First-principles data

r2SCAN+rVV10 run on F-43m ZnS(110) on I41/a BaMoO4(001) finished: work of separation = 0.45 J/m², shortest distance across = 2.01 Å, interface dipole = 1.30 eV
HSE06 + spin-orbit coupling run on CdS/InP on InP(110) finished: hole barrier from the first layer into the second = -0.910 eV, theoretical first layer's gap = 2.087 eV, theoretical second layer's gap = 1.384 eV; vs observed: the interface of InP with CdS: valence band offset = 0.77 eV (InP's edge is the higher, (110) face, crystalline CdS on InP(110), photoemission)
r2SCAN+rVV10 run on Au(111) on Ti-ended Ti5Si3(0001) (Mn5Si3 structure) finished: spacing = 1.33 Å
r2SCAN+rVV10 run on YGe3(010) [Cmcm] on Hf3AlN(001) [Cmcm] finished: work of separation = 3.19 J/m², shortest distance across = 2.50 Å, contact potential = 0.90 eV
r2SCAN+rVV10 run on WC(11-20) [P-6m2] on GaAsO4(01-12) [P3_121] (remark: this method failed a lab check: work of separation) finished: work of separation = 1.88 J/m²
r2SCAN+rVV10 with HSE06 band edges run on Mo3Ge(111) [Pm-3n] on a HfS2(0001) [P-3m1] substrate (remark: this method failed a lab check: a barrier's change between two metals on one substrate) finished: electron barrier = 0.24 eV, hole barrier = 1.60 eV
r2SCAN+rVV10 run on R-3c Al2O3(11-23) on Pna21 CdP2(100) finished: work of separation = 0.74 J/m², shortest distance across = 2.23 Å, interface dipole = 0.13 eV
r2SCAN+rVV10 with HSE06 band edges run on WS2(0001) [P6_3/mmc]/SrAl4O7(110) [C2/c] interface finished: valence offset (film less substrate) = 1.21 eV, conduction offset (film less substrate) = -2.88 eV
HSE06 run on NiSi2(001) film on Si(001) substrate, Ti on the Ni site at the interface, 1.69 x 10^14 cm^-2 (remark: another sort of site lies lower; an idealized interface; the same calculation in r2SCAN failed its lab check) finished: electron barrier = 0.28 eV, hole barrier = 0.87 eV
r2SCAN with HSE06 band edges run on Bi3Ir on amorphous HfO2 (remark: a learned potential made the glass; doubtful) finished: hole barrier = 3.522 eV
r²SCAN run on Ge(110)–ScPd interface finished: interface energy = 0.24 J/m²
r²SCAN run on TiSi(010)/Si(110) contact with P dopant atoms on interfacial Si sites, 0.8 x 10^14 cm^-2 (remark: the contact is strongly strained; an idealized interface; this method failed its lab check) finished: segregation energy (from the interior of Si) = -1.07 eV, segregation energy (from the interior of TiSi) = -0.11 eV
r2SCAN+rVV10 with HSE06 band edges run on La2Hf2O7(110) [Fd-3m]/As2Se3(010) [P2_1/c] interface finished: valence offset (film less substrate) = -1.07 eV, conduction offset (film less substrate) = 2.87 eV
r2SCAN+rVV10 with HSE06 band edges run on ZrO2(100) [P4_2/nmc]/Bi2Se3O10(100) [C2/c] interface finished: valence offset (film less substrate) = 0.50 eV
r2SCAN with hybrid band edges run on amorphous Ga1O1.29N0.14 on 4H-SiC (remark: a learned potential made the glass) finished: hole barrier = 2.182 eV
r2SCAN+rVV10 with HSE06 band edges run on Ge2Sb2Te5(0001) [P-3m1]/ZnS(110) [F-43m] interface finished: valence offset (film less substrate) = 1.58 eV, conduction offset (film less substrate) = -1.49 eV